First-principles data

1. Fe2Co13 (P-1): DFT-r2SCAN calculated band gap 0.00 eV
2. BiGa$_{4}$Zn (C2/m, no. 12): DFT-r2SCAN calculated band gap 0.00 eV
3. BaGaSbF (P4/nmm): DFT-HSE06 calculated band gap 0.00 eV
4. MoOF$_{4}$ (P2$_{1}$/c, no. 14): DFT-HSE06 calculated band gap 5.57 eV
5. MnCoN$_{2}$ (I-42d, no. 122): DFT-HSE06 calculated band gap 0.00 eV
6. Pd$_{3}$Ba$_{5}$ (C2/m, no. 12): DFT-r2SCAN calculated band gap 0.00 eV
7. C$_{2}$H$_{12}$GaN$_{2}$O$_{11}$P$_{3}$ (Cc, no. 9): DFT-HSE06 calculated band gap 7.00 eV
8. V$_{2}$Bi$_{4}$O$_{11}$ (P2$_{1}$, no. 4): DFT-r2SCAN calculated band gap 2.97 eV
9. InICl2 (C2/m): DFT-HSE06 calculated band gap 3.37 eV
10. K2PuI4Cl2 (C2/m): DFT-HSE06 calculated band gap 1.43 eV
11. LaPN$_{2}$ (C2/c, no. 15): DFT-r2SCAN calculated band gap 1.08 eV
12. AuErO$_{3}$ (P2$_{1}$/m, no. 11): DFT-HSE06 (remark: 4f levels left out) calculated band gap 2.62 eV
13. Ag$_{2}$CeTl$_{2}$S$_{4}$ (C2/m, no. 12): DFT-HSE06 calculated band gap 1.56 eV
14. C$_{24}$H$_{20}$Cl$_{2}$CuN$_{4}$O$_{4}$ (P-1, no. 2): DFT-HSE06 calculated band gap 3.00 eV
15. NdSbOSe$_{2}$ (P4/nmm, no. 129): DFT-HSE06 (remark: 4f levels left out) calculated band gap 0.07 eV
16. ordered Cs$_{0.5}$K$_{0.375}$Na$_{0.125}$Cl (R-3m, no. 166): DFT-HSE06 calculated band gap 6.19 eV
17. GaZrSc$_{2}$N (P4/mmm, no. 123): DFT-r2SCAN calculated band gap 0.00 eV
18. AgInS2 (R3m): DFT-r2SCAN calculated band gap 1.01 eV [lab value: AgInS2 (phase not stated): band gap = 1.9 eV (300 K, thermal gap)]
19. GdCeAs (I4/mmm, no. 139): DFT-r2SCAN calculated band gap 0.00 eV
20. Cd3Mn2Te5 (I-4m2): r2SCAN+rVV10 calculated band gap 1.82 eV
21. GaZn$_{2}$Cu (Pmmn, no. 59): DFT-r2SCAN calculated band gap 0.00 eV
22. TlNaCsAs (Imm2, no. 44): DFT-HSE06 calculated band gap 0.45 eV
23. ZnPtTi (P6$_{3}$/mmc, no. 194): DFT-r2SCAN calculated band gap 0.00 eV
24. Ti$_{2}$InKO$_{6}$ (C2/c, no. 15): DFT-HSE06 calculated band gap 5.44 eV